AlGaP2 in P3m1, +2.4% shear strain between [1-100] and [0001] by PBEsol => softest optical mode frequency at q = 0 (negative if unstable) 86.17 cm^-1, average lattice thermal conductivity at 300 K 48.48 W/m-K, in-plane (⊥ c) lattice thermal conductivity at 300 K 52.24 W/m-K, lattice contribution to the c-axis thermal conductivity at 300 K 40.96 W/m-K, κl,avg (300 K, no isotope scattering) 49.56 W/m-K
MoW2Ta in Immm, at 4 GPa by HSE06 => softest optical mode frequency at q = 0 (negative if unstable) 161.3 cm^-1